* gaseous SnCl3(OtBu)⁻, doublet, anion of: (tert-butoxo)trichlorotin: ωB97X-D3(BJ) zero-point energy 3.503 eV
* gaseous HfEt(NMe2)⁺, doublet, rearranged, cation of: (dimethylamido)(ethyl)hafnium: ωB97X-D3(BJ) zero-point energy 3.950 eV
* gaseous InF(OH)⁺, singlet, cation of: fluoro(hydroxo)indium: ωB97X-D3(BJ) zero-point energy 0.400 eV
* gaseous Al(iBu), name: isobutylaluminium: ωB97X-D3(BJ) zero-point energy 3.286 eV
* gaseous W(NMe2)⁺, quintet, cation of: (dimethylamido)tungsten: ωB97X-D3(BJ) zero-point energy 2.243 eV
* gaseous InCpMe, name: (cyclopentadienyl)(methyl)indium: ωB97X-D3(BJ) zero-point energy 3.204 eV
* gaseous SiH3(NsBu2)⁺, doublet, cation of: (di-sec-butylamino)silane (DSBAS): ωB97X-D3(BJ) zero-point energy 7.611 eV
* gaseous SiMe2Cl2⁺, doublet, cation of: dichlorodimethylsilane: ωB97X-D3(BJ) zero-point energy 2.056 eV
* gaseous Fe(CO)4(OH2)⁻, doublet, in loosely held pieces, anion of: aquatetracarbonyliron: ωB97X-D3(BJ) zero-point energy 1.551 eV
* gaseous GeClI⁺, doublet, cation of: chloroiodogermylene: ωB97X-D3(BJ) zero-point energy 0.053 eV
* gaseous AlH⁺, doublet, cation of: aluminium monohydride: ωB97X-D3(BJ) zero-point energy 0.107 eV, harmonic wavenumber 1723 cm-1
* gaseous Zn(MeCp)2, name: bis(methylcyclopentadienyl)zinc: ωB97X-D3(BJ) zero-point energy 6.065 eV
* gaseous OSiMe3⁺, singlet, rearranged, cation of: trimethylsiloxyl radical: ωB97X-D3(BJ) zero-point energy 3.183 eV
* gaseous Zr(NEtMe), name: (ethylmethylamido)zirconium: ωB97X-D3(BJ) (remark: a ground state's spin is unsure) zero-point energy 2.998 eV
* gaseous ZrCpH3, name: (cyclopentadienyl)trihydridozirconium: ωB97X-D3(BJ) zero-point energy 2.796 eV
* gaseous ZrCl(OH)2⁻, singlet, anion of: chlorodihydroxozirconium: ωB97X-D3(BJ) zero-point energy 0.652 eV, lowest harmonic wavenumber 80 cm-1, highest harmonic wavenumber 3825 cm-1
* gaseous WO2H2⁻, doublet, anion of: dihydridodioxotungsten: ωB97X-D3(BJ) zero-point energy 0.502 eV, lowest harmonic wavenumber 287 cm-1, highest harmonic wavenumber 1878 cm-1
* gaseous MoO2Cl(NEt2)⁺, doublet, cation of: chloro(diethylamido)dioxomolybdenum: ωB97X-D3(BJ) (remark: the ion is at best metastable) zero-point energy 4.002 eV
* gaseous TiF3(NH2)⁺, doublet, cation of: amidotrifluorotitanium: ωB97X-D3(BJ) zero-point energy 0.852 eV, lowest harmonic wavenumber 75 cm-1, highest harmonic wavenumber 3513 cm-1
* gaseous Si(SiH3)F2⁺, singlet, cation of: difluoro(silyl)silicon: ωB97X-D3(BJ) zero-point energy 0.857 eV, lowest harmonic wavenumber 46 cm-1, highest harmonic wavenumber 2340 cm-1
* gaseous Mo(CO)(PF3)⁺, sextet, cation of: carbonyl(trifluorophosphine)molybdenum: ωB97X-D3(BJ) (remark: a ground state's spin is unsure) zero-point energy 0.480 eV, lowest harmonic wavenumber 27 cm-1, highest harmonic wavenumber 2305 cm-1
* gaseous GaCl3(NCMe), name: (acetonitrile)trichlorogallium: ωB97X-D3(BJ) zero-point energy 1.401 eV
* gaseous GeH2(AsH3), name: (arsine)dihydridogermanium: ωB97X-D3(BJ) zero-point energy 1.055 eV, lowest harmonic wavenumber 138 cm-1, highest harmonic wavenumber 2338 cm-1
* gaseous TeBr4, name: tellurium tetrabromide: ωB97X-D3(BJ) zero-point energy 0.091 eV, lowest harmonic wavenumber 51 cm-1, highest harmonic wavenumber 287 cm-1
* gaseous SOCl2⁺, doublet, cation of: thionyl chloride: ωB97X-D3(BJ) zero-point energy 0.204 eV
* gaseous InCl2(NHtBu), name: (tert-butylamido)dichloroindium: ωB97X-D3(BJ) zero-point energy 3.831 eV
* gaseous B(SH)2, name: bis(sulfanyl)boron: ωB97X-D3(BJ) zero-point energy 0.605 eV, lowest harmonic wavenumber 219 cm-1, highest harmonic wavenumber 2734 cm-1
* gaseous Mo(CO)2(NO)⁻, singlet, anion of: dicarbonyl(nitrosyl)molybdenum: ωB97X-D3(BJ) zero-point energy 0.620 eV, lowest harmonic wavenumber 38 cm-1, highest harmonic wavenumber 1942 cm-1
* gaseous MoO2(NH2), name: amidodioxomolybdenum: ωB97X-D3(BJ) zero-point energy 0.865 eV, lowest harmonic wavenumber 104 cm-1, highest harmonic wavenumber 3662 cm-1
* gaseous MnI(CO)3⁺, sextet, cation of: tricarbonyliodomanganese: ωB97X-D3(BJ) zero-point energy 0.593 eV, lowest harmonic wavenumber 28 cm-1, highest harmonic wavenumber 2340 cm-1
* gaseous TiCpBr3⁻, doublet, anion of: tribromo(cyclopentadienyl)titanium: ωB97X-D3(BJ) zero-point energy 2.383 eV
* gaseous W(CO)4(PH3), name: tetracarbonyl(phosphine)tungsten: ωB97X-D3(BJ) zero-point energy 1.669 eV